1. Cs2GaF5 in P4/mmm, tetragonal: DFT-HSE06 ΔHf -2.92 eV/atom
2. ordered Pd2Ag2Al0.5Ga0.5 in Cmmm, orthorhombic: DFT-PBEsol ΔHf -0.43 eV/atom
3. InGaAlN3 in Cmc21: vdW-DF3-opt2 (remark: doubtful: it includes the strain energy of another functional's geometry) ΔHf -0.70 eV/atom
4. HfZrSiP in R3m: DFT-PBEsol ΔHf -0.96 eV/atom